AgCuInGaTe4 [I-4] by r²SCAN+rVV10 → lattice contribution to the thermal conductivity along a at 300 K (Boltzmann transport, r2SCAN functional) 3.67 W/(m·K), phonon thermal conductivity along b at 300 K from r²SCAN Boltzmann transport calculations 3.67 W/(m·K), κL along c at 300 K (r2SCAN-BTE) 3.35 W/(m·K), mean free path above which phonons carry half of the heat at 300 K (Boltzmann transport, r²SCAN) 128.8 nm, average lattice thermal conductivity κL at 300 K without isotope scattering (Boltzmann transport equation, r2SCAN) 3.59 W/(m·K), r2SCAN BTE 4ph share of heat-carrying phonon scattering at T = 300 K 20.5 %